First-principles data

compound, case, theory, remark, r‡(Al–Cl) for the reacting atoms [Å], r‡(Al–W) for the reacting atoms [Å], r‡(Cl–W) for the reacting atoms [Å]
bare W(110), "reaction AlCl3 → AlCl2* + Cl* at a full inhibitor layer of butanethiol (bound by BuSH → C4H9S* + ½ H2; 6.1 per nm²), less one molecule per cell,, 1.48 nm² cell", r2SCAN+rVV10, "the inhibitors move aside, over an unknown barrier; the reference layer relaxed to a lower form", 2.92, 3.02, 2.51